Calculated properties

Task: estimate the the study of adsorption in HSE06+D4 (starting from r2SCAN's structures) result for the (0 1 0) face of AsPtSc2 (Cmcm, No. 63).
Answer: adsorption energy of O by HSE06+D4 0.02 eV

Task: estimate the the study of adsorption in HSE06+D4 (starting from r2SCAN's structures) result for the (0 1 0) face of La2Sn3Tl5 (Cmmm, No. 65).
Answer: adsorption energy of O by HSE06+D4 0.06 eV

Q: What does the study of adsorption in HSE06+D4 (starting from r2SCAN's structures) give for the (1 0 0) face of Sb2Sc5Si2 (Cmce, No. 64)?
A: The adsorption energy of O by HSE06+D4 is -2.33 eV.

Q: What does the study of adsorption in HSE06+D4 (starting from r2SCAN's structures) give for the (112) surface of CaPdAlSi2 (I-4m2)?
A: The adsorption energy of O by HSE06+D4 is -1.48 eV.

Task: estimate the the study of adsorption in HSE06+D4 (starting from r2SCAN's structures) result for the (0001) face of CGa2Mo2 (P6_3/mmc, No. 194).
Answer: adsorption energy of O by HSE06+D4 -0.62 eV, adsorption energy of C by HSE06+D4 1.60 eV and adsorption energy of C less that of O by HSE06+D4 2.22 eV

Task: estimate the the study of adsorption in HSE06+D4 (starting from r2SCAN's structures) result for the (1 0 2) face of AgAu2Cu (P4/mmm, No. 123).
Answer: adsorption energy of O by HSE06+D4 1.88 eV, adsorption energy of OH by HSE06+D4 0.43 eV and adsorption energy of O less that of OH by HSE06+D4 1.46 eV

Task: estimate the the study of adsorption in HSE06+D4 (starting from r2SCAN+rVV10's structures) result for the (1 1 0) face of ordered GaSb0.5As0.5 (I-42d, No. 122).
Answer: adsorption energy of O by HSE06+D4 0.82 eV, adsorption energy of S by HSE06+D4 -0.45 eV and adsorption energy of O less that of S by HSE06+D4 1.27 eV

Task: estimate the the study of adsorption in HSE06+D4 (starting from r2SCAN's structures) result for the (1 0 2) face of AgGaS4Zn2 (I-42m, No. 121).
Answer: adsorption energy of O by HSE06+D4 2.24 eV, adsorption energy of S by HSE06+D4 0.59 eV and adsorption energy of O less that of S by HSE06+D4 1.64 eV

Q: What does the study of adsorption in HSE06+D4 (starting from r2SCAN's structures) give for the (0 1 0) face of B5InMo5 (Cmmm, No. 65)?
A: The adsorption energy of O by HSE06+D4 is 1.07 eV.

Q: What does the study of adsorption in HSE06+D4 (starting from r2SCAN's structures) give for the (0 1 0) face of AsSc2Si (Cmcm, No. 63)?
A: The adsorption energy of O by HSE06+D4 is 0.16 eV.